Calculated properties

one Mo atom coadsorbed with 0.25 monolayer of Cl on Ru(0001)
functional: transition-state theory on PBEsol with r²SCAN+rVV10's prefactor
remark: not checked against measurements; it has partly or wholly broken a bond of the surface; probably depends on the cell's size; the added element's arrangement is assumed
hop frequency per pathway in the easiest direction at 25 °C: 9.4e-06 s⁻¹
hop frequency per pathway in the easiest direction at 100 °C: 0.034 s⁻¹
hop frequency per pathway in the easiest direction at 250 °C: 400 s⁻¹
hop frequency per pathway in the easiest direction at 400 °C: 70000 s⁻¹

isolated Cu adatom on one Au layer pseudomorphic with W(110)
functional: transition-state theory on r²SCAN+rVV10
remark: not checked against measurements; the added element's arrangement is assumed
hop frequency per pathway in the easiest direction at 25 °C: 2.8e+06 s⁻¹
hop frequency per pathway in the easiest direction at 100 °C: 4.3e+07 s⁻¹
hop frequency per pathway in the easiest direction at 250 °C: 9.5e+08 s⁻¹
hop frequency per pathway in the easiest direction at 400 °C: 5.3e+09 s⁻¹

Au monomer on monolayer MoS2
functional: transition-state theory on r²SCAN+rVV10
remark: this method missed its lab check on barriers; the prefactor is assumed, and may be tenfold off; only a scale, as the barrier is under 3 kT
hop frequency per pathway in the easiest direction at 100 °C: 6.9e+11 s⁻¹
hop frequency per pathway in the easiest direction at 250 °C: 1.9e+12 s⁻¹
hop frequency per pathway in the easiest direction at 400 °C: 3.7e+12 s⁻¹

one Ir adatom on the Co(0001) surface biaxially compressed by 1.5%
functional: transition-state theory on RPBE
remark: not checked against measurements
hop frequency per pathway in the easiest direction at 25 °C: 7.6e+09 s⁻¹
hop frequency per pathway in the easiest direction at 100 °C: 2.3e+10 s⁻¹
hop frequency per pathway in the easiest direction at 250 °C: 8e+10 s⁻¹

one Ir adatom on the Mo(110) surface biaxially compressed by 3%
functional: transition-state theory on PBEsol with r²SCAN+rVV10's prefactor
remark: not checked against measurements
hop frequency per pathway in the easiest direction at 25 °C: 0.0067 s⁻¹
hop frequency per pathway in the easiest direction at 100 °C: 5.1 s⁻¹
hop frequency per pathway in the easiest direction at 250 °C: 9800 s⁻¹
hop frequency per pathway in the easiest direction at 400 °C: 650000 s⁻¹

a single Ru adatom on Rh(100)
functional: transition-state theory on RPBE with r²SCAN+rVV10's prefactor
remark: the same calculation in r2SCAN+rVV10 missed its lab check on barriers; functionals disagree on its spin
hop frequency per pathway in the easiest direction at 25 °C: 0.00047 s⁻¹
hop frequency per pathway in the easiest direction at 100 °C: 0.68 s⁻¹
hop frequency per pathway in the easiest direction at 250 °C: 2800 s⁻¹
hop frequency per pathway in the easiest direction at 400 °C: 280000 s⁻¹

a single Mo adatom on Cu(111) with Sn in a quarter of its top layer
functional: transition-state theory on r²SCAN+rVV10
remark: not checked against measurements; functionals disagree on its spin; the added element's arrangement is assumed
hop frequency per pathway in the easiest direction at 25 °C: 6.8e+06 s⁻¹
hop frequency per pathway in the easiest direction at 100 °C: 8.2e+07 s⁻¹
hop frequency per pathway in the easiest direction at 250 °C: 1.4e+09 s⁻¹
hop frequency per pathway in the easiest direction at 400 °C: 6.7e+09 s⁻¹

isolated Ru adatom on Pd(111)
functional: transition-state theory on PBEsol
remark: the same calculation in r2SCAN+rVV10 missed its lab check on barriers
hop frequency per pathway in the easiest direction at 25 °C: 5.4e+10 s⁻¹
hop frequency per pathway in the easiest direction at 100 °C: 1.2e+11 s⁻¹